Computed values

Crystal; Functional; Mo–Cl bond distance (reacting bond, first reactant) [Å]; First-reactant Mayer bond order for the Mo–Cl bond that undergoes reaction; First reactant's Hirshfeld charge on molybdenum [e]; Bond distance d(Al–C) (reactant 2, reacting bond) [Å]; Mayer bond index for the Al-C bond that reacts in the second reactant; Charge on the aluminum centre in the second reactant by Hirshfeld partitioning [e]
the gas-phase ligand exchange MoO(CH3)3Cl + Al(CH3)3 → MoO(CH3)4 + Al(CH3)2Cl; ωB97X-D3(BJ); 2.28; 0.99; 0.78; 1.96; 1.05; 0.59